r²SCAN, for one domain at 0 K gives HgLi2OF2 [Cmc21] a magnitude of the longitudinal piezoelectric coefficient d_33 along c of 1.0 pC/N.